{"compound": "surface decomposition of AlH2I* to AlHI* + H* on the Al termination of Al3Ta(110)", "method": "RPBE//rev-vdW-DF2", "remark": "the top lies below the separated reactants or products", "activation energy from the adsorbed reactant [eV]": 0.57, "energy of the activated complex relative to the reactant in the gas phase [eV]": -1.15}